According to r²SCAN, BaAgAl (space group P4/nmm, #129) (at the lattice parameters of BaAgSn) has a mean distance to the closest neighbouring atom of 3.005 Å and an average nearest-neighbor distance at the 4-coordinate Al site of 2.756 Å.